compound & case & method & remark & minimum energy thermochemically required for the reaction at 0 K [eV] \\
\hline
the gas-phase ion-pair formation e⁻ + Pd(allyl)F → Pd(allyl)⁺ + F⁻ + e⁻ & - & r2SCAN-D4//ωB97X-D3(BJ) & not checked against measurements & 7.75 \\
gas-phase ion-pair formation e⁻ + GeMeI2 → GeI2⁻ + CH3⁺ + e⁻ & - & PBE0-D3(BJ)//ωB97X-D3(BJ) & not checked against measurements & 9.56 \\
the gas-phase dissociative ionization e⁻ + GeI4 → GeI3⁺ + I + 2 e⁻ & - & PBE0-D3(BJ)//ωB97X-D3(BJ) & not checked against measurements & 9.91 \\
the gas-phase dissociative electron attachment e⁻ + WO(OH) → W(OH)⁻ + O & - & ωB97M-V//ωB97X-D3(BJ) & not checked against measurements & 6.60 \\
gas-phase ion-pair formation e⁻ + Si(allyl)Me3 → Si(allyl)Me2⁺ + CH3⁻ + e⁻ & - & PBE0-D3(BJ)//ωB97X-D3(BJ) & not checked against measurements & 9.68 \\
electron-attachment-induced cleavage of vapor-phase CFBr into neutral CF and the atomic bromine anion & - & CCSD(T)//ωB97X-D3(BJ) & not checked against measurements & -0.61 \\
gas-phase dissociative ionization e⁻ + Al(allyl)2 → Al(allyl) + allyl⁺ + 2 e⁻ & - & ωB97M-V//ωB97X-D3(BJ) & not checked against measurements & 9.05 \\
electron-attachment-induced cleavage of vapor-phase CHF3 into neutral CF3 and the atomic hydrogen anion & - & r2SCAN-D4//ωB97X-D3(BJ) & not checked against measurements & 3.58 \\
electron-attachment-induced cleavage of vapor-phase SbOF into neutral SbO and the atomic fluorine anion & - & ωB97M-V//ωB97X-D3(BJ) & not checked against measurements & 1.32 \\
gas-phase dissociative electron attachment e⁻ + InMe2(dmae) → InMe(dmae)⁻ + CH3 & dmae: 2-dimethylaminoethoxo & r2SCAN-D4//ωB97X-D3(BJ) & not checked against measurements & 1.22 \\
the gas-phase dissociative ionization e⁻ + CClBrI → CClI + Br⁺ + 2 e⁻ & - & r2SCAN-D4//ωB97X-D3(BJ) & not checked against measurements & 14.33 \\
gas-phase dissociative ionization e⁻ + ZrCl3(NMe2) → ZrCl2(NMe2)⁺ + Cl + 2 e⁻ & - & r2SCAN-D4//ωB97X-D3(BJ) & not checked against measurements & 11.79 \\
gas-phase dissociative ionization e⁻ + MoCp2 → MoCp + Cp⁺ + 2 e⁻ & - & PBE0-D3(BJ)//ωB97X-D3(BJ) & not checked against measurements & 13.56 \\
electron-attachment-induced cleavage of vapor-phase SFCl into neutral SF and the atomic chlorine anion & - & B2GP-PLYP-D3(BJ)//ωB97X-D3(BJ) & not checked against measurements & -0.84 \\
gas-phase dissociative ionization e⁻ + InHMeCl → InMeCl⁺ + H + 2 e⁻ & - & r2SCAN-D4//ωB97X-D3(BJ) & not checked against measurements & 9.80 \\
gas-phase dissociative ionization e⁻ + In(NHMe)3 → In(NHMe)2 + NHMe⁺ (rearranged) + 2 e⁻ & - & B2GP-PLYP-D3(BJ)//ωB97X-D3(BJ) & not checked against measurements & 8.61 \\